Calculated properties

Ti replacing Al (Ti_{Al}) in 2H-AlN (charge -1, spin 1, about C3v symmetry, nucleus: Al with 4 N at 1.89 to 1.93 Å, 4.73 Å from the atom with the most spin) was studied in DFT-HSE06 (remark: the isotropic part lacks core polarization), where its smallest-magnitude principal value of the ²⁷Al hyperfine tensor equals -0.64 MHz, its ²⁷Al principal hyperfine constant Aii (middle in magnitude) equals -0.83 MHz and its largest-magnitude principal component of A(²⁷Al) equals -0.83 MHz. Within DFT-HSE06, the Hf–Hf complex (Hf_{Al}–Hf_{Al}) in corundum (Al2O3) (charge -1, spin 1/2, about Ci symmetry, nucleus: Al with 6 O at 1.85 to 1.99 Å, 3.57 Å from the atom with the most spin, mean of 2 alike) (remark: the isotropic part lacks core polarization) is found to have a smallest-magnitude principal value of the ²⁷Al hyperfine tensor of 8.54 MHz, a ²⁷Al principal hyperfine constant Aii (middle in magnitude) of 8.56 MHz and a largest-magnitude principal component of A(²⁷Al) of 10.3 MHz.